With DFT (r2SCAN), we obtain for the (001) surface of LiPoO₂Br (P2₁/m) (7.2 Å thick) a conduction band minimum below the vacuum level of 3.99 eV.
With DFT (r2SCAN), we obtain for a neutral O vacancy (next to 1 Pt and 2 Sn) in a sheet of SnPt2O6 (27-atom cell) (remark: doubtful) a conduction band minimum below the vacuum level of 5.44 eV.
Calculations on the (100) surface of tetragonal CsAuBr3 perovskite (I4/mmm) (3.8 Å film) with DFT (r2SCAN) yield a conduction band minimum below the vacuum level of 5.16 eV.
Calculations on an atomically thin sheet of AlPSiS (P3m1) (number of layers: 3) with DFT (LDA) (remark: doubtful) yield a conduction band minimum below the vacuum level of 6.01 eV.
With DFT (LDA), we obtain for the (11-20) surface of LiLuTe₂ (R-3m) (6.3 Å thick) a conduction band minimum below the vacuum level of 3.99 eV.
Calculations on a zinc dopant on an antimony site in a sheet of SbBO₃ (substituted fraction x = 1/6) with r²SCAN+D3(BJ) (remark: doubtful) yield a conduction band minimum below the vacuum level of 5.83 eV.
Calculations on the (11-20) surface of Si₄CGe₃ (P3m1) (7.4 Å thick) with rev-vdW-DF2 yield a conduction band minimum below the vacuum level of 4.56 eV.
Calculations on the (010) surface of Tl₂PdClBr₃ (Amm2) (20.2 Å thick) with mBEEF yield a conduction band minimum below the vacuum level of 4.04 eV.
Calculations on a sheet of Sb3AsS6 (Pmc21) (2 layers) with rVV10 (remark: doubtful) yield a conduction band minimum below the vacuum level of 4.90 eV.
With HISS, we obtain for the (110) surface of In₂GeTe (I-42d) (4.5 Å thick) a conduction band minimum below the vacuum level of 3.54 eV.
With HSE06+D3(BJ), we obtain for an atomically thin sheet of BSe (R-3m) (1 layer thick) a conduction band minimum below the vacuum level of 2.41 eV.
With sX-LDA, we obtain for the (010) surface of Pb4SSeTe2 (Cm) (6.6 Å film) a conduction band minimum below the vacuum level of 4.22 eV.
With HISS+SOC, we obtain for the (11-20) surface of Ga2Al2P3As (P3m1) (7.8 Å film) a conduction band minimum below the vacuum level of 3.54 eV.
Calculations on the (100) surface of FrNaH2 (P4/nmm) (4.5 Å film) with hybrid DFT (HSE06) yield a conduction band minimum below the vacuum level of 0.76 eV.
Calculations on a sheet of VNICl3 with LAK yield a conduction band minimum below the vacuum level of 5.44 eV.
Calculations on the (11-20) surface of ordered Cd₀.₂₅Hg₀.₇₅S₀.₅Te₀.₅ (R3m) (6.6 Å thick) with HISS yield a conduction band minimum below the vacuum level of 4.10 eV.
With LDA+SOC, we obtain for an atomically thin sheet of RhTeBr (P3m1) (number of layers: 2) (remark: doubtful) a conduction band minimum below the vacuum level of 4.20 eV.
With DFT (PBEsol), we obtain for the (11-20) surface of Ca2NH (R-3m) (7.1 Å film) a conduction band minimum below the vacuum level of 1.51 eV.
Calculations on the (100) surface of Ca₂GeP₂ (Cmc2₁) (3.8 Å thick) with hybrid DFT (HSE06) yield a conduction band minimum below the vacuum level of 1.72 eV.
With DFT (r2SCAN), we obtain for a sheet of PbI2 (P3m1) (2 layers) a conduction band minimum below the vacuum level of 3.68 eV.
Calculations on the (010) surface of ordered Ge₀.₇₅Si₀.₂₅ (Pmm2) (19.5 Å thick hydrogen-passivated film) with hybrid DFT (HSE06) yield a conduction band minimum below the vacuum level of 3.62 eV.
Calculations on a sheet of P2WO8 (P-3m1) (1 layer) with hybrid DFT (HSE06) yield a conduction band minimum below the vacuum level of 8.10 eV.
Calculations on the (100) surface of NaLiTe (P4/nmm) (13.4 Å thick) with hybrid DFT (HSE06) yield a conduction band minimum below the vacuum level of 2.28 eV.
Calculations on an atomically thin sheet of HfTiSnS₆ (Cm) (number of layers: 3) with TASK (remark: doubtful) yield a conduction band minimum below the vacuum level of 5.66 eV.